DFT results

PBEsol gives the band of the bend of OH bonded to Si (mixed with the motion of the slab's own bonds; the higher in wavenumber of 2 such; one mode per cell) at the reacting site before the step O-H* + Si2Cl6 → O-Si(SiCl3)Cl2* + HCl (SiCl3 = trichlorosilyl) on a-SiO₂ with 4.1 surface OH sites per nm² (1.5 nm² cell) (remark: such values missed their lab check in r2SCAN+rVV10; one small patch, and a learned potential made the glass; less sure, as it couples to atoms that were held) a harmonic vibrational frequency of 852 cm-1.
PBEsol gives the band of the Hf-O stretch of O bonded to Hf and Si (mixed with the antisymmetric Hf-O stretch of O bonded to three Hf and Si; one mode per cell) at the reacting site after the step O-H* + SiCl4 → O-SiCl3* + HCl on hydroxylated m-HfO₂(1̄11) surface (OH coverage: 2.3 nm⁻² terminal, 2.3 nm⁻² bridging) (1.3 nm² cell) (remark: such values missed their lab check in r2SCAN+rVV10; the product may have lower forms) a harmonic vibrational frequency of 596 cm-1.
r2SCAN gives the Si_C-Si_C associate in 4H-SiC [P6₃mc, No. 186] (4H polytype, charge +1, Cs symmetry, local vibrational mode: the 2nd highest of 3, in a phonon gap) (remark: its lab check passed, but had no case like this) a harmonic frequency of 667 cm-1 and a harmonic frequency with the defect's ²⁸Si replaced by ³⁰Si of 658 cm-1.
r2SCAN+rVV10 predicts that the band of the rock of CH3 bonded to C (the 2nd highest in wavenumber of 3 such; one mode per cell) at the reacting site after the step O-AlMe(OiPr)* + H2O → O-Al(OH)(OiPr)* + CH4 (earlier: AlMe2(OiPr) monomer binds at O-H and loses Me as CH4) on amorphous InGaZnO4 with 6.9 OH per nm² (1.2 nm² cell) (remark: such values missed their lab check in r2SCAN+rVV10; one small patch, and a learned potential made the glass; the product may have lower forms) has a harmonic vibrational frequency of 1129 cm-1.
rev-vdW-DF2 predicts that the band of the bend of SiH bonded to three Si (mixed with the bend of SiH bonded to Ge and two Si; one mode per cell) beside the reacting site before the step SiH2Cl2(g) → SiHCl2* + H* (at two bonded surface atoms (bare Ge and bare Ge)) on (110)-oriented silicon with hydrogen surface termination outside the reaction site (1.3 nm² cell) has a harmonic vibrational frequency of 617 cm-1.
r2SCAN gives the V_Ga-Al_Ga associate in wurtzite GaN (charge -1, C1 symmetry, local vibrational mode: the 4th highest of 5, in a phonon gap) (remark: its lab check passed, but had no case like this) a harmonic frequency of 395 cm-1.
PBEsol gives the band of the twist of CH2 bonded to C and N (mixed with the rock of CH3 bonded to C; the lower in wavenumber of 2 such; one mode per cell) at the reacting site before the step N-Hf(NH2)(NEtMe)2* + NH3 → N-Hf(NH2)2(NEtMe)* + HNEtMe (earlier: Hf(NEtMe)4 binds at N-H and loses NEtMe as HNEtMe, then NH3 replaces the grafted group's NEtMe with NH2, releasing HNEtMe) on β-phase Si₃N₄ (0001) surface with areal densities of 6.0 NH₂/nm² and 6.0 NH/nm² (1.5 nm² cell) (remark: such values missed their lab check in r2SCAN+rVV10) a harmonic vibrational frequency of 1233 cm-1.
rev-vdW-DF2 predicts that the band of the antisymmetric deformation of CH3 bonded to Si (mixed with the antisymmetric deformation of CH3 bonded to Ru and Si; 2 modes per cell) at the reacting site before the step SiMe3* → SiMe2* + Me* (earlier: SiMe3(NMe2) dissociates at its bond to NMe2) on pristine Ru(0001) (1.0 nm² cell) (remark: such values missed their lab check in r2SCAN+rVV10) has an intensity-weighted average harmonic wavenumber of 1398 cm-1.
r2SCAN+rVV10 gives the band of the C-C stretch of CH bonded to two C (mixed with the bend of CH bonded to two C; bend of CH bonded to two C and two Co; the 3rd highest in wavenumber of 4 such; one mode per cell) at the reacting site after the step aniline → NHPh* + H* (aniline dissociates at a bond to H) on bare Co(0001) (0.8 nm² cell) (remark: such values missed their lab check in r2SCAN+rVV10; the product may have lower forms) a harmonic vibrational frequency of 1003 cm-1.